Computed values

We ran r²SCAN on LaNb₄O₆ (P4/mmm) and found that its shear modulus is 115 GPa and its Young modulus is 293 GPa.
When La2ZnNiO6 (R-3) is calculated with r²SCAN, the total magnetic moment per atom is 0.00 μ_B/atom.
When O₆SrTeZr (P312) is calculated with r²SCAN, the ρ is 5.00 g/cm3, the ΔE vs. competing phases is 24 meV per atom and the cohesive energy (E_coh) is 5.51 eV atom⁻¹.
We ran HSE on cubic K₂O₃Sn₂ and found that its theoretical smallest valence-to-conduction band separation at the same k-point is 1.79 eV and its theoretical Eg (with SOC) is 1.65 eV.
We ran r²SCAN on a (105) slab of Rh₂Si₂Zr (I4/mmm) and found that its surface formation energy is 1.96 J m⁻².
In the lab, Tb(OH)3 (P63/m) shows a density of 5.72 g/cm³. We ran r²SCAN on hexagonal terbium(III) hydroxide and found that its ρ is 5.74 g/cm3 and its ΔE vs. competing phases is -28 meV per atom.
In the lab, TaIr3 (Pm-3m) shows a density of 20.6 g/cm³ (approximate). When L12 TaIr3 (Pm-3m) is calculated with r²SCAN, the ρ is 21.24 g/cm3, the ΔE vs. competing phases is -160 meV per atom, the cohesive energy (E_coh) is 8.08 eV atom⁻¹ and the DOS at the Fermi level is 0.28 per eV per atom.
We ran r²SCAN on a (211) slab of AuNb₃ (Pm3̄n) and found that its non-dissociative CH₄ adsorption energy with the r2SCAN functional is -0.33 eV.
When As₁₆Cd₄CrIn₇Sn₄ (I4̄) is calculated with HSE, the theoretical energy band gap is 0.00 eV.
When HfNi₂Si₃ (I4/mmm) is calculated with r²SCAN, the mean atomic volume is 13.8 Å3/atom.
We ran HSE on La₃₆Mo₅O₇₂Te (P1̄) and found that its theoretical Eg (with SOC) is 3.71 eV.
We ran r2SCAN+rVV10 on Ag₂Se₄W (I4̄2m) and found that its mean atomic volume is 26.6 Å3/atom.